{"compound": "magnesium oxide", "system": "Li_Mg–H_i center, charge -1, spin 1/2, about C3v symmetry, nucleus: Li with 1 H at 1.69 Å and 3 O at 2.00 Å, part of the defect, 1.69 Å from the atom with the most spin", "method": "PBEsol on HSE06 geometries", "remark": "this charge is never the stable one", "isotropic HFCC of ⁷Li [MHz]": 19.0, "anisotropic ⁷Li hyperfine constant b (A∥ = a + 2b) [MHz]": 3.78, "nuclear quadrupole coupling constant of lithium-7 [MHz]": -0.03, "spin density integrated over the atom's Voronoi cell [electrons]": 0.014}